Task: estimate the HSE06 result for a P-on-Ga antisite defect in CuAu-ordered Ga<sub>2</sub>AsP [P-4m2].
Answer: (2+/+) CTL above the VBM 0.87 eV, (2+/+) CTL below the CBM 1.02 eV, (+/0) CTL above the VBM 1.08 eV, (+/0) CTL below the CBM 0.81 eV, (0/-) CTL above the VBM 1.77 eV and (0/-) CTL below the CBM 0.12 eV

Task: estimate the r2SCAN with HSE06 band edges result for a N-for-O substitution in HfAs<sub>8</sub>O<sub>18</sub> [C2/c] (at (0.05, 0.46, 0.15), Wyckoff 8f, defect E<sub>form</sub> minimized over allowed chemical potentials).
Answer: defect formation energy at mid-gap 3.48 eV

Task: estimate the r2SCAN result for the (100) surface of MnCo2Al3 [P4/mmm] (ending in MnCo2 over 3 Al and, on the other side, ending in 3 Al over MnCo2).
Answer: avg. surface energy γ<sub>s</sub> 2.45 J m⁻² and mean direction-averaged surface stress (tensile positive) 1.9 N/m

Task: estimate the r2SCAN with HSE06 band edges result for a missing In atom in GaInBa<sub>2</sub>O<sub>5</sub> [Imma].
Answer: number of unpaired electrons (q = +2) 1, number of unpaired electrons (q = 0) 1, number of unpaired electrons (q = -2) 1 and number of unpaired electrons (q = -3) 0.00